First-principles data

Zr3FeN (Cmcm) | PBEsol | density of states within about 0.2 eV of the Fermi energy 0.787 states/eV per atom | Hill shear modulus 86.54 GPa | Hill Young's modulus E_H 222.9 GPa | ν (Hill average) 0.288 | isotropic aggregate V_P 6.299 km s⁻¹ | v_t (polycrystal) 3.439 km s⁻¹